Cd7Fe23O40 [P1] / r2SCAN+U / largest atomic magnetic moment: 4.00 μ_B / saturation magnetisation μ_0M_s: 0.00 T / ferromagnetic stabilization energy relative to the lowest competing magnetic order: -74 meV per magnetic atom
NbAsS5 [No. 12] / r2SCAN+rVV10 / theoretical density: 3.52 g/cc / ΔE vs. competing phases: 135 meV per atom / cohesive energy: 4.09 eV/atom
MnIr4Ge [No. 164] / r2SCAN / modulus of rigidity (G): 149 GPa / E: 377 GPa
Cu4IrO4 [No. 69] / r2SCAN / average volume per atom: 11.0 Å³ per atom